Calculated properties

a-In–Ga–Zn–O with cation ratio In:Ga:Zn = 3:2:1, O atom (bonded to 2 In and 1 Zn; to 2 In and 2 Zn without the defect; 2.70 Å from the defect) at an O vacancy (charge 0; the missing O was bonded to 1 In, 1 Ga and 2 Zn; nearest metals Ga at 1.7 Å, Zn at 2.0 Å, In at 2.4 Å, Zn at 2.5 Å and Ga at 3.2 Å) by LAK on r²SCAN geometries (remark: such values missed their lab check; a learned potential made the glass) -> ¹⁷O quadrupole coupling constant (C_Q) 4.72 MHz